First-principles data

| crystal | space group | method | remark | formation energy [eV per atom] |
|---|---|---|---|---|
| Bi$_3$In$_3$Pd | I4mm, tetragonal | HSE06 | doubtful: it includes the strain energy of another functional's geometry | -0.09 |
| TlPtBiO6 | P312 | PBEsol | - | -0.78 |